PET-MAD-S 1.6+D3(BJ) (machine-learned potential) predicts that Al2BP2As [P3m1] (-0.5% biaxial strain in the (0001) plane) has a volume of 17.9 Å^3/atom.

HSE06 gives orthorhombic Hf<sub>3</sub>Mo [Immm, #71] (with the lattice vectors of Ti<sub>3</sub>Mo) a computed band gap of 0.00 eV.

SOGGA11-X gives tetragonal Al<sub>2</sub>GaP<sub>3</sub> [I-4m2, #119] (uniaxial strain ∥ [001]: +1.2%) (remark: doubtful: the pseudopotential, basis or grid may have caused an error) a computed minimum direct band gap of 4.473 eV.

SevenNet-l3i5 (machine-learned potential) gives cubic AuCs<sub>2</sub>F<sub>6</sub>Pb [Fm-3m, #225] a B<sub>0</sub> of 46 GPa.